Relaxed structures from a DFT study of Cd on Si's site at the 90° Shockley partial in Si (Fd-3m)

They can include metastable forms and reference structures, such as a clean host or a free molecule. Learned potentials proposed many of the starting structures, and made any amorphous part.

The defect in the dipole's cell (CdSi575, charge -1, net moment 1 μB), relaxed in r2SCAN:
576
Lattice="18.8433 -18.9121 -0.0004 21.0148 18.9121 -0.0003 0 0 15.3992" pbc="T T T"
Si 16.439 -13.001 0.028
Si 23.077 -12.997 0.043
Si 18.656 -12.212 0.031
Si 25.25 -12.166 0.041
Si 11.925 -9.847 0.023
Si 25.219 -9.834 -0.001
Si 7.471 -6.65 0.044
Si 9.703 -5.784 0.042
Si 35.31 2.736 0.038
Si 30.715 3.419 0.025
Si 30.699 5.819 0.049
Si 32.939 6.668 0.03
Si 26.252 9.061 0.007
Si 21.785 9.846 -0.002
Si 28.491 9.866 0.027
Si 21.75 12.206 0.027
Si 17.334 12.991 0.025
Si 23.966 12.994 0.04
Si 21.001 -16.155 0.084
Si 16.516 -15.366 0.055
Si 9.694 -3.369 0.064
Si 31.753 -2.873 0.136
Si 5.062 -2.748 0.096
Si 37.87 -0.397 0.116
Si 35.569 0.36 0.084
Si 8.646 2.894 0.129
Si 4.333 3.564 0.094
Si 17.23 15.337 0.059
Si 23.866 15.355 0.074
Si 19.4 16.162 0.064
Si 4.737 -0.393 0.243
Si 2.481 0.401 0.16
Si 9.091 0.617 0.53
Si 31.128 -0.655 0.585
Si 11.36 0.627 1.427
Si 28.976 -0.669 1.591
Si 15.746 -0.397 1.712
Si 26.395 -3.625 1.85
Si 13.148 -3.471 1.828
Si 19.901 -3.543 1.849
Si 28.595 -2.951 1.838
Si 15.449 -2.742 1.832
Si 22.413 -0.388 1.811
Si 18.009 0.392 1.791
Si 24.672 0.404 1.789
Si 18.287 2.741 1.834
Si 11.775 2.908 1.79
Si 13.99 3.591 1.813
Si 15.312 -12.211 1.95
Si 21.937 -9.855 1.923
Si 15.291 -9.839 1.921
Si 28.517 -9.803 1.879
Si 17.522 -9.056 1.917
Si 24.131 -9.053 1.919
Si 30.737 -6.796 1.88
Si 17.558 -6.693 1.882
Si 24.148 -6.714 1.888
Si 26.348 -5.954 1.871
Si 13.083 -5.851 1.879
Si 19.791 -5.902 1.881
Si 22.138 -2.738 1.851
Si 24.974 2.751 1.859
Si 20.524 3.545 1.857
Si 27.273 3.488 1.866
Si 14.052 5.929 1.854
Si 20.632 5.904 1.882
Si 27.337 5.869 1.903
Si 16.256 6.705 1.866
Si 22.865 6.696 1.897
Si 9.683 6.794 1.869
Si 16.275 9.051 1.894
Si 22.897 9.06 1.922
Si 11.902 9.801 1.879
Si 18.476 9.845 1.913
Si 25.129 9.845 1.937
Si 18.437 12.197 1.942
Si 17.677 -16.147 1.983
Si 19.877 -15.356 1.996
Si 13.086 -13.019 1.955
Si 19.777 -13 1.96
Si 21.974 -12.207 1.961
Si 10.811 -9.018 1.95
Si 10.825 -6.615 1.956
Si 32.921 -5.999 1.951
Si 6.314 -5.882 1.974
Si 32.865 -3.675 2.002
Si 6.241 -3.511 2.009
Si 34.983 -2.762 1.991
Si 8.463 -2.648 2.023
Si 38.998 0.403 2.021
Si 31.944 2.666 1.977
Si 5.434 2.767 2.029
Si 34.169 3.518 1.972
Si 7.563 3.658 2.04
Si 7.505 5.989 1.973
Si 29.589 6.658 1.957
Si 29.602 9.054 1.959
Si 25.104 12.217 1.963
Si 20.632 13.001 1.952
Si 20.526 15.358 1.982
Si 22.724 16.15 2
Si 1.397 -0.402 2.063
Si 34.585 -0.413 2.095
Si 5.805 0.421 2.193
Si 32.297 0.32 2.305
Si 8.084 -0.311 2.386
Si 12.373 -0.304 3.425
Si 28.055 0.301 3.583
Si 14.666 0.403 3.607
Si 12.023 -2.645 3.744
Si 19.101 -0.402 3.723
Si 25.765 -0.403 3.689
Si 14.997 2.745 3.731
Si 10.771 3.756 3.74
Si 18.637 -9.842 3.846
Si 25.223 -9.829 3.849
Si 20.851 -9.05 3.844
Si 27.42 -9.054 3.808
Si 14.168 -9.045 3.843
Si 14.198 -6.665 3.808
Si 20.883 -6.692 3.812
Si 27.423 -6.734 3.798
Si 29.644 -6.058 3.797
Si 16.453 -5.901 3.802
Si 23.097 -5.89 3.809
Si 29.647 -3.754 3.772
Si 16.555 -3.539 3.762
Si 23.201 -3.533 3.783
Si 18.818 -2.752 3.772
Si 25.421 -2.747 3.77
Si 21.367 0.401 3.752
Si 28.407 2.656 3.778
Si 21.619 2.754 3.779
Si 17.219 3.537 3.757
Si 23.882 3.538 3.795
Si 17.322 5.894 3.788
Si 23.975 5.903 3.82
Si 10.777 6.061 3.782
Si 12.996 6.738 3.783
Si 19.538 6.694 3.807
Si 26.23 6.667 3.836
Si 12.999 9.058 3.806
Si 19.57 9.052 3.835
Si 15.201 9.821 3.833
Si 21.783 9.85 3.847
Si 20.997 -16.153 3.93
Si 16.556 -15.347 3.908
Si 16.455 -12.987 3.879
Si 23.078 -12.995 3.893
Si 18.67 -12.202 3.88
Si 25.251 -12.163 3.891
Si 11.929 -9.844 3.871
Si 7.469 -6.644 3.897
Si 9.702 -5.783 3.892
Si 9.693 -3.368 3.914
Si 31.784 -2.891 3.925
Si 5.061 -2.744 3.943
Si 35.361 2.764 3.903
Si 30.737 3.395 3.881
Si 4.332 3.565 3.942
Si 30.716 5.81 3.88
Si 32.951 6.669 3.879
Si 26.255 9.053 3.86
Si 28.488 9.873 3.881
Si 15.173 12.15 3.867
Si 21.749 12.21 3.874
Si 17.343 12.994 3.871
Si 23.964 12.999 3.888
Si 17.246 15.347 3.904
Si 23.865 15.359 3.921
Si 19.421 16.158 3.916
Si 37.97 -0.392 3.963
Si 2.473 0.402 4
Si 35.727 0.408 3.963
Si 8.644 2.896 3.979
Si 4.731 -0.39 4.087
Si 31.371 -0.607 4.313
Si 9.087 0.618 4.38
Si 11.355 0.627 5.277
Si 29.167 -0.613 5.417
Si 15.747 -0.397 5.555
Si 18.011 0.394 5.629
Si 11.773 2.908 5.639
Si 28.518 -9.8 5.73
Si 30.733 -6.783 5.735
Si 17.562 -6.688 5.732
Si 24.169 -6.692 5.737
Si 13.084 -5.851 5.728
Si 19.795 -5.899 5.732
Si 26.375 -5.92 5.72
Si 26.446 -3.579 5.698
Si 13.149 -3.471 5.676
Si 19.906 -3.54 5.702
Si 28.665 -2.891 5.683
Si 15.45 -2.742 5.679
Si 22.144 -2.737 5.707
Si 22.469 -0.392 5.677
Si 24.761 0.384 5.672
Si 18.287 2.744 5.68
Si 24.997 2.738 5.715
Si 20.525 3.544 5.7
Si 27.303 3.454 5.73
Si 13.988 3.592 5.662
Si 14.052 5.929 5.701
Si 20.631 5.903 5.728
Si 16.26 6.693 5.72
Si 22.863 6.697 5.741
Si 9.683 6.796 5.719
Si 11.9 9.811 5.731
Si 17.694 -16.139 5.842
Si 13.102 -13 5.808
Si 19.785 -12.992 5.812
Si 15.327 -12.199 5.801
Si 21.983 -12.198 5.812
Si 15.297 -9.83 5.772
Si 21.947 -9.843 5.774
Si 17.528 -9.05 5.767
Si 10.814 -9.019 5.798
Si 24.143 -9.037 5.769
Si 10.825 -6.615 5.804
Si 32.921 -5.996 5.791
Si 6.31 -5.873 5.822
Si 32.865 -3.667 5.828
Si 34.997 -2.767 5.836
Si 31.986 2.691 5.826
Si 34.202 3.543 5.826
Si 27.35 5.846 5.758
Si 7.504 5.989 5.823
Si 29.6 6.642 5.797
Si 16.285 9.033 5.751
Si 29.607 9.046 5.8
Si 22.895 9.062 5.769
Si 18.478 9.847 5.762
Si 25.126 9.849 5.782
Si 18.442 12.202 5.792
Si 25.101 12.22 5.81
Si 20.639 13 5.805
Si 20.536 15.356 5.837
Si 19.89 -15.348 5.851
Si 6.237 -3.505 5.858
Si 8.461 -2.646 5.873
Si 1.419 -0.398 5.923
Si 34.736 -0.404 5.922
Si 39.033 0.413 5.892
Si 5.431 2.768 5.879
Si 7.561 3.658 5.89
Si 22.731 16.152 5.853
Si 5.797 0.421 6.042
Si 32.508 0.369 6.043
Si 8.078 -0.31 6.235
Si 12.373 -0.304 7.272
Si 28.318 0.265 7.539
Si 14.667 0.404 7.452
Si 29.649 -3.709 7.646
Si 16.554 -3.537 7.611
Si 23.219 -3.527 7.631
Si 18.816 -2.75 7.619
Si 25.448 -2.738 7.625
Si 12.023 -2.644 7.592
Si 19.093 -0.4 7.56
Si 25.902 -0.41 7.584
Si 21.354 0.403 7.581
Si 14.997 2.746 7.578
Si 21.616 2.755 7.622
Si 17.22 3.536 7.608
Si 23.879 3.542 7.632
Si 10.769 3.755 7.589
Si 17.323 5.892 7.644
Si 10.777 6.059 7.631
Si 12.996 6.734 7.63
Si 16.46 -12.982 7.733
Si 23.081 -12.991 7.744
Si 18.674 -12.198 7.732
Si 25.254 -12.158 7.742
Si 11.934 -9.837 7.722
Si 18.64 -9.838 7.697
Si 25.227 -9.823 7.699
Si 14.172 -9.04 7.693
Si 20.855 -9.046 7.694
Si 27.424 -9.043 7.657
Si 14.199 -6.661 7.658
Si 20.889 -6.687 7.66
Si 27.428 -6.72 7.651
Si 7.468 -6.64 7.739
Si 29.645 -6.025 7.654
Si 16.454 -5.899 7.651
Si 23.105 -5.885 7.659
Si 9.702 -5.781 7.74
Si 28.458 2.649 7.656
Si 30.762 3.415 7.732
Si 30.73 5.825 7.725
Si 23.972 5.907 7.661
Si 19.539 6.693 7.654
Si 26.226 6.674 7.674
Si 32.962 6.68 7.732
Si 19.571 9.05 7.683
Si 13.001 9.054 7.651
Si 26.254 9.058 7.701
Si 15.202 9.819 7.676
Si 21.784 9.848 7.697
Si 28.487 9.879 7.717
Si 15.175 12.149 7.707
Si 21.751 12.209 7.728
Si 17.345 12.993 7.721
Si 23.965 12.998 7.74
Si 21.002 -16.151 7.787
Si 16.562 -15.343 7.765
Si 9.692 -3.367 7.763
Si 31.803 -2.884 7.755
Si 5.062 -2.745 7.797
Si 37.991 -0.388 7.828
Si 35.757 0.417 7.845
Si 35.367 2.77 7.766
Si 8.642 2.895 7.828
Si 4.335 3.568 7.795
Si 17.249 15.347 7.757
Si 23.867 15.359 7.775
Si 19.424 16.159 7.767
Si 31.564 -0.567 7.94
Si 4.735 -0.39 7.945
Si 2.48 0.404 7.865
Si 9.085 0.617 8.229
Si 11.356 0.626 9.126
Si 15.745 -0.396 9.401
Si 13.148 -3.47 9.525
Si 19.908 -3.539 9.547
Si 15.449 -2.741 9.528
Si 22.44 -0.388 9.498
Si 18.008 0.393 9.472
Si 24.715 0.397 9.474
Si 18.288 2.741 9.529
Si 11.773 2.907 9.488
Si 20.525 3.546 9.546
Si 13.989 3.591 9.511
Si 15.298 -9.83 9.623
Si 21.942 -9.849 9.624
Si 28.517 -9.801 9.578
Si 10.813 -9.014 9.647
Si 17.529 -9.05 9.617
Si 24.138 -9.045 9.62
Si 30.735 -6.792 9.577
Si 17.562 -6.688 9.581
Si 24.158 -6.703 9.59
Si 32.924 -6.006 9.63
Si 19.796 -5.898 9.58
Si 26.361 -5.937 9.578
Si 13.084 -5.849 9.577
Si 26.416 -3.602 9.563
Si 28.628 -2.939 9.588
Si 22.147 -2.736 9.551
Si 29.108 -0.655 9.64
Si 24.984 2.747 9.551
Si 27.283 3.48 9.561
Si 14.052 5.929 9.55
Si 20.632 5.905 9.577
Si 27.342 5.866 9.592
Si 16.257 6.702 9.572
Si 22.865 6.697 9.589
Si 29.587 6.672 9.625
Si 9.683 6.796 9.568
Si 16.277 9.047 9.607
Si 22.897 9.061 9.619
Si 29.601 9.064 9.636
Si 11.902 9.805 9.574
Si 18.477 9.843 9.61
Si 25.128 9.847 9.631
Si 18.441 12.194 9.641
Si 17.688 -16.143 9.703
Si 19.885 -15.351 9.705
Si 13.101 -12.999 9.664
Si 19.782 -12.995 9.665
Si 15.325 -12.198 9.654
Si 21.979 -12.202 9.663
Si 10.825 -6.612 9.653
Si 6.313 -5.881 9.674
Si 32.872 -3.684 9.658
Si 6.24 -3.51 9.71
Si 34.993 -2.767 9.683
Si 8.462 -2.647 9.724
Si 31.972 2.721 9.683
Si 5.433 2.768 9.731
Si 34.199 3.544 9.689
Si 7.563 3.658 9.741
Si 7.504 5.989 9.673
Si 25.103 12.218 9.66
Si 20.635 12.999 9.656
Si 20.531 15.356 9.692
Si 22.728 16.151 9.706
Si 1.415 -0.4 9.784
Si 34.709 -0.404 9.774
Si 32.481 0.398 9.823
Si 39.028 0.41 9.766
Si 5.8 0.421 9.898
Si 8.081 -0.311 10.088
Si 12.375 -0.304 11.122
Si 30.987 -0.691 11.24
Si 14.67 0.403 11.301
Si 12.024 -2.645 11.442
Si 19.085 -0.401 11.404
Si 27.912 0.326 11.415
Si 21.341 0.405 11.419
Si 14.998 2.746 11.428
Si 10.772 3.756 11.439
Si 18.634 -9.845 11.548
Si 25.218 -9.836 11.55
Si 20.848 -9.053 11.544
Si 27.413 -9.065 11.508
Si 14.166 -9.043 11.543
Si 14.196 -6.663 11.506
Si 20.88 -6.695 11.512
Si 27.412 -6.75 11.502
Si 29.634 -6.105 11.511
Si 16.451 -5.9 11.5
Si 23.094 -5.893 11.512
Si 29.645 -3.815 11.497
Si 16.552 -3.538 11.459
Si 23.196 -3.538 11.487
Si 31.753 -2.894 11.535
Si 18.814 -2.752 11.466
Si 25.413 -2.746 11.485
Si 25.662 -0.393 11.452
Si 28.373 2.674 11.499
Si 21.612 2.756 11.469
Si 17.221 3.536 11.455
Si 23.874 3.544 11.479
Si 30.693 5.845 11.545
Si 17.324 5.893 11.491
Si 23.973 5.908 11.51
Si 10.778 6.06 11.48
Si 12.998 6.736 11.479
Si 19.539 6.694 11.505
Si 26.228 6.675 11.524
Si 12.999 9.055 11.5
Si 19.57 9.053 11.535
Si 15.192 9.842 11.536
Si 21.784 9.848 11.547
Si 20.999 -16.155 11.639
Si 16.536 -15.356 11.619
Si 16.449 -12.993 11.586
Si 23.076 -12.998 11.595
Si 18.664 -12.206 11.583
Si 25.249 -12.168 11.593
Si 11.926 -9.841 11.57
Si 7.471 -6.649 11.594
Si 9.703 -5.783 11.591
Si 9.693 -3.369 11.613
Si 5.062 -2.747 11.648
Si 35.338 2.745 11.634
Si 30.698 3.457 11.564
Si 4.332 3.563 11.646
Si 32.941 6.675 11.579
Si 26.254 9.057 11.552
Si 28.491 9.866 11.574
Si 15.155 12.18 11.576
Si 21.75 12.208 11.578
Si 17.34 12.984 11.565
Si 23.965 12.997 11.59
Si 17.241 15.327 11.601
Si 23.865 15.357 11.627
Si 19.411 16.158 11.618
Si 37.941 -0.395 11.682
Si 2.475 0.4 11.723
Si 35.681 0.38 11.743
Si 8.646 2.895 11.678
Si 4.733 -0.392 11.799
Si 9.091 0.617 12.079
Si 11.361 0.627 12.977
Si 29.126 -0.566 13.207
Si 15.747 -0.397 13.252
Si 18.01 0.392 13.324
Si 11.775 2.908 13.338
Si 28.517 -9.807 13.429
Si 30.736 -6.812 13.439
Si 17.555 -6.692 13.431
Si 24.168 -6.691 13.439
Si 13.083 -5.852 13.428
Si 19.786 -5.904 13.431
Si 26.376 -5.916 13.424
Si 26.459 -3.57 13.404
Si 13.148 -3.472 13.376
Si 19.892 -3.546 13.399
Si 28.688 -2.879 13.396
Si 15.45 -2.742 13.378
Si 22.123 -2.741 13.404
Si 22.363 -0.388 13.369
Si 24.596 0.412 13.362
Si 18.287 2.741 13.379
Si 24.959 2.754 13.412
Si 20.524 3.545 13.397
Si 27.26 3.492 13.428
Si 13.991 3.592 13.361
Si 14.053 5.93 13.4
Si 20.632 5.904 13.427
Si 16.258 6.701 13.42
Si 22.865 6.697 13.439
Si 9.683 6.791 13.418
Si 11.904 9.789 13.432
Si 17.681 -16.149 13.547
Si 13.084 -13.014 13.507
Si 19.78 -12.997 13.514
Si 15.307 -12.203 13.5
Si 21.978 -12.201 13.513
Si 15.291 -9.834 13.472
Si 21.944 -9.846 13.474
Si 17.521 -9.054 13.467
Si 10.811 -9.021 13.499
Si 24.141 -9.038 13.47
Si 10.825 -6.617 13.504
Si 6.314 -5.883 13.524
Si 32.882 -5.921 13.484
Si 32.818 -3.561 13.537
Si 35 -2.787 13.525
Si 31.866 2.765 13.483
Si 34.117 3.531 13.52
Si 27.333 5.871 13.454
Si 7.504 5.986 13.523
Si 29.593 6.639 13.497
Si 16.277 9.046 13.452
Si 29.604 9.041 13.5
Si 22.897 9.06 13.468
Si 18.475 9.848 13.463
Si 25.129 9.846 13.481
Si 18.435 12.202 13.494
Si 25.103 12.217 13.51
Si 20.633 12.999 13.506
Si 20.524 15.356 13.54
Si 19.879 -15.354 13.553
Si 6.241 -3.512 13.56
Si 8.463 -2.648 13.574
Si 34.482 -0.499 13.569
Si 1.396 -0.404 13.636
Si 38.996 0.4 13.614
Si 5.434 2.766 13.58
Si 7.564 3.655 13.591
Si 22.722 16.148 13.556
Cd 31.927 0.243 13.701
Si 5.806 0.42 13.746
Si 8.085 -0.311 13.936
Si 12.378 -0.304 14.974
Si 27.994 0.31 15.133
Si 25.71 -0.399 15.235
Si 14.674 0.403 15.155
Si 27.416 -6.744 15.349
Si 29.634 -6.073 15.349
Si 29.643 -3.773 15.34
Si 16.549 -3.54 15.312
Si 23.196 -3.539 15.326
Si 18.809 -2.754 15.321
Si 25.415 -2.748 15.317
Si 12.025 -2.645 15.292
Si 19.069 -0.402 15.27
Si 21.314 0.409 15.298
Si 14.999 2.747 15.279
Si 28.392 2.661 15.34
Si 21.604 2.758 15.327
Si 17.223 3.535 15.307
Si 23.864 3.551 15.34
Si 10.772 3.755 15.289
Si 17.324 5.892 15.341
Si 10.778 6.059 15.331
Si 12.999 6.731 15.333
Si 18.63 -9.85 15.395
Si 20.844 -9.056 15.393
Si 27.415 -9.061 15.356
Si 14.164 -9.046 15.393
Si 14.195 -6.666 15.358
Si 20.877 -6.697 15.359
Si 16.449 -5.903 15.351
Si 23.091 -5.896 15.358
Si 23.969 5.913 15.366
Si 19.541 6.692 15.356
Si 26.223 6.682 15.381
Si 13.002 9.048 15.356
Si 19.57 9.051 15.384
Si 15.189 9.848 15.371
Si 15.149 12.188 15.396
